Crystal	Symmetry	System	Functional	Remark	Result
Al6N5P	P3m1	-2% biaxial strain in the (0001) plane	PBE	-	electronic DOS in a window of about ±0.4 eV centered on the Fermi energy 0.119 states/eV per atom
Hf2S2SeTe	Pm	-1% [010] uniaxial strain	PBEsol	doubtful: the average over energy may be far from the value at the Fermi level itself, and can even change the other way	electronic DOS in a window of about ±0.4 eV centered on the Fermi energy 0.341 states/eV per atom
hafnium tantalum carbide (HfTaC2)	P2/m	ordered variant in P2/m	SCAN	-	electronic DOS in a window of about ±0.4 eV centered on the Fermi energy 0.241 states/eV per atom
HfTaAlC	P63mc	-	PBEsol	-	electronic DOS in a window of about ±0.4 eV centered on the Fermi energy 0.289 states/eV per atom
Ta3Si4C5Ge2	Cm	-	rev-vdW-DF2	-	electronic DOS in a window of about ±0.4 eV centered on the Fermi energy 0.307 states/eV per atom
Au2CuSn3	Cm	-	PBEsol+D3(BJ)	doubtful	electronic DOS in a window of about ±0.4 eV centered on the Fermi energy 0.382 states/eV per atom
indium copper oxide (In3Cu5O4)	Cm	P = 5 GPa	r²SCAN	doubtful	electronic DOS in a window of about ±0.4 eV centered on the Fermi energy 0.167 states/eV per atom
palladium cobalt silicide (Pd3Co5Si8)	Cm	+3% [100] uniaxial strain	r²SCAN	-	electronic DOS in a window of about ±0.4 eV centered on the Fermi energy 0.260 states/eV per atom; ΔE vs. the undeformed cell 7.030 meV atom⁻¹; σ (uniaxial, tension positive) 6.064 GPa